Calculated properties

C₁₃H₁₅Cl₄N₃O₂Sn (P1̄, #2); r2SCAN+rVV10; mean Bader basin volume (N): 12.6 Å³; mean Bader basin volume (H): 5.8 Å³; mean Bader basin volume (Sn): 11.9 Å³; mean Bader basin volume (C): 9.6 Å³; mean Bader basin volume (O): 16.8 Å³; mean Bader basin volume (Cl): 33.5 Å³
SnRh₂ (Pnma, #62); DFT-r2SCAN; mean Bader basin volume (Rh): 16.3 Å³; mean Bader basin volume (Sn): 14.5 Å³
Cu(NO3)2·6H2O (P-1); r2SCAN+U+rVV10; mean Bader basin volume (N): 5.5 Å³; mean Bader basin volume (H): 1.7 Å³; mean Bader basin volume (Cu): 9.1 Å³; mean Bader basin volume (O): 15.1 Å³
YbCsGeTe₃ (Cmcm, #63); r2SCAN+rVV10; mean Bader basin volume (Cs): 39.7 Å³; mean Bader basin volume (Yb): 18.2 Å³; mean Bader basin volume (Ge): 21.6 Å³; mean Bader basin volume (Te): 48.8 Å³
V₂TaMnO₈ (Cmmm, #65); r2SCAN+U; mean Bader basin volume (Mn): 7.9 Å³; mean Bader basin volume (Ta): 8.8 Å³; mean Bader basin volume (V): 6.9 Å³; mean Bader basin volume (O): 11.8 Å³
ZnRh₃Y₂Si₄ (P4̄m2, #115); DFT-r2SCAN; mean Bader basin volume (Y): 14.8 Å³; mean Bader basin volume (Rh): 21.3 Å³; mean Bader basin volume (Zn): 13.9 Å³; mean Bader basin volume (Si): 14.6 Å³
HgRb₂F₅ (C2/c, #15); DFT-r2SCAN; mean Bader basin volume (Rb): 26.4 Å³; mean Bader basin volume (Hg): 16.5 Å³; mean Bader basin volume (F): 17.2 Å³
TbCoSi3 (I4mm); DFT-r2SCAN; mean Bader basin volume (Tb): 15.7 Å³; mean Bader basin volume (Co): 15.0 Å³; mean Bader basin volume (Si): 15.6 Å³